At the RPBE ΔSCF on r2SCAN+rVV10 geometries level, a surface Ta atom (bonded to H and 10 Ta, and to C of the adsorbate; 0.1 Å above the adsorbate-free surface's top heavy atom; one of 5 alike) beside reacted AlMe3 (split into C2H5Al (on Ta), H (on Ta) and CH3 (on Ta)) on Ta(110) (clean surface) (coverage 0.81 per nm²) (remark: its lab check passed, but had no case like this; other products may be lower) shows a binding energy of the Ta 4f7/2 photoemission line (zero at the Fermi level, calibrated using one measured line) of 22.00 eV and a binding energy offset of the tantalum 4f7/2 photoemission peak from the substrate's own peak of 0.43 eV. At the RPBE ΔSCF on r2SCAN+rVV10 geometries level, a surface Ta atom (bonded to H and 3 N, and to N and C of the adsorbate; level with the adsorbate-free surface's top heavy atom; one of 2 alike) beside reacted SiMe2(NMe2)2 (split into C4H12NSi (on Ta) and C2H6N (on Ta)) on bare θ-TaN(0001), ending in Ta (coverage 1.12 per nm²) (remark: its lab check passed, but had no case like this; the surface is metastable, as it has a lower form; its calibration, in a metal, may not carry over; other products may be lower) shows a binding energy of the Ta 4f7/2 photoemission line (zero at the Fermi level, calibrated using one measured line) of 22.86 eV.